DFT results

DFT (PBE) run on CuNi2O3 (I4/mmm) finished: magnetic moment = 0.55 Bohr magnetons per atom